DFT results

Compound & Functional & Remark & Result \\
\hline
CCCHO(a) → CCCO(a) + H(a) on the Ru(10$\bar{1}$5) facet & harmonic transition-state theory on optB88-vdW//rev-vdW-DF2 & the same calculation in rev-vdW-DF2 missed its lab check on barriers & base-10 logarithm of the forward reaction rate constant in s⁻¹ at 200 °C 8.3; base-10 logarithm of the forward reaction rate constant in s⁻¹ at 300 °C 9.3; base-10 logarithm of the forward reaction rate constant in s⁻¹ at 400 °C 9.9; common logarithm of the rate constant of the back reaction in s⁻¹ per site, at 300 °C and unit coverages 6.5 \\
surface reaction SiCl_ads + H_ads → HCl_ads + Si_ads on Mo(111) & harmonic transition-state theory on optB88-vdW//rev-vdW-DF2 & the same calculation in rev-vdW-DF2 missed its lab check on barriers; probably too high; only an estimate, as no saddle converged; a reactant or product has no intact minimum & 200 °C forward rate constant per site at unit coverages, log10(k/s⁻¹) -0.4; 300 °C forward rate constant per site at unit coverages, log10(k/s⁻¹) 2.2; 400 °C forward rate constant per site at unit coverages, log10(k/s⁻¹) 4.1 \\